Computed values

We ran PBE on the (010) PdNiSi$_{2}$ surface [Pmc2$_{1}$] (film thickness 11.9 Å) and found that its DOS near E$_{F}$ (about ±0.2 eV) is 0.469 states/eV per atom.

We ran MACE-MPA-0 (machine-learned potential) on FeCo$_{2}$Ni$_{2}$ [C2/m] (remark: without LO-TO splitting) and found that its highest phonon wavenumber at q = 0 (without LO–TO splitting) is 242 cm-1.

We ran PBE+D3(BJ) on a neutral Zr vacancy in ZrTiS4 [P-3m1] (under +1% of biaxial strain in the (0001) plane, 24-atom cell) (remark: doubtful: the moment doesn't fit the electron count, so bands are partly filled on this k-mesh) and found that its total spin moment per cell is 2.353 μ_B and its maximum local spin moment is 0.212 μ_B.

We ran PET-OMAD-S (machine-learned potential) on the (110) surface of TiSi [Fm-3m] (7.1 Å film) and found that its surface energy per unit area is 2.1 J m⁻².

When SiGeC2 [P-4m2] is calculated with CHGNet 0.3.0 (machine-learned potential), the K$_{0}$ is 148 GPa.

We ran MACE-MPA-0 (machine-learned potential) on Li$_{8}$In$_{4}$AlGaAs$_{2}$ [C2/m] and found that its maximum zone-centre phonon frequency ω$_{max}$ of the modelled cell is 349.5 cm-1.

We ran HSE06@PBE on Ta3NbO10 [Pm] and found that its theoretical VBM–CBM gap is 4.6 eV.

When Ba3NP [Pm-3m] is calculated with r2SCAN, the maximum zone-centre phonon frequency ω$_{max}$ of the modelled cell is 382.0 cm-1.